orthorhombic Au2 Hf6 Pd1 W3 (Cmmm, No. 65) | r2SCAN+D3(BJ) | density of states within about 0.4 eV of the Fermi level: 0.703 states/eV per atom | energy of mixing from Hf2WPd and Hf2WAu in the P4/mmm structure: 4.025 meV/atom
hcp indium | HISS | density of states within about 0.4 eV of the Fermi level: 0.417 states/eV per atom | highest zone-centre vibration of the computed cell: 111.9 cm⁻¹
trigonal CuO (cupric oxide) (P3221, No. 154) | r2SCAN+D4 | density of states within about 0.4 eV of the Fermi level: 0.658 states/eV per atom
La2Se (Cmc21) | PBEsol | density of states within about 0.4 eV of the Fermi level: 1.388 states/eV per atom
hexagonal N6 Ta5 W1 (P-6, No. 174) | PBEsol | density of states within about 0.4 eV of the Fermi level: 0.282 states/eV per atom | shear modulus (Hill average): 169.3 GPa | Young's modulus (Hill average): 434.1 GPa | elastic constant C11: 519.8 GPa | elastic constant C12: 246.9 GPa | elastic constant C13: 199.1 GPa
Al (R-3m) | r2SCAN+SOC | density of states within about 0.4 eV of the Fermi level: 0.209 states/eV per atom
trigonal As1 Ga3 N2 (P3m1, No. 156), -2% (10-10) biaxial strain | HSEsol | density of states within about 0.4 eV of the Fermi level: 0.052 states/eV per atom | energy relative to the unstrained cell: 10.37 meV/atom | mean in-plane stress, positive in tension: -5.890 GPa
monoclinic Ag1 Al6 Cu1 Ni4 (C2/m, No. 12) | r2SCAN+rVV10 | density of states within about 0.4 eV of the Fermi level: 0.278 states/eV per atom